Calculated properties

Compound; Symmetry; Method; Compression modulus [GPa]
Y4BiSe2; Cmcm; r2SCAN+rVV10; 73
B2K3O12Ta3; P-62m; r²SCAN; 166